First-principles data

[rev-vdW-DF2] cyclo-[C(C(C)(CH2))CHCC(C)CHCH] on Ru(10-11): net charge of the adsorbed species by Bader analysis = -1.69 e, ΔΦ upon adsorption (1 adsorbate per 1.59 nm²) = -0.51 eV, harmonic ν_max of the adsorbate = 3076 cm^-1
[r2SCAN+rVV10] slab model of the orthorhombic Pca21 Hf0.5Zr0.5O2 (001) surface (free-standing, 2 cation layers), polar axis c, Hf and Zr in alternate planes, 1×2 cell, with 1 × (O²⁻ added on the positive face and O²⁻ taken off on the negative face) per 53 Å² cell, faces named by its polarization as cut (remark: not checked against measurements; the film left that phase as it relaxed, and what it became depends on the search; rough, as the bare film leaves this phase): total-energy difference from the pristine slab per charge pair introduced at the surfaces (negative = stabilizing) = -1.121 eV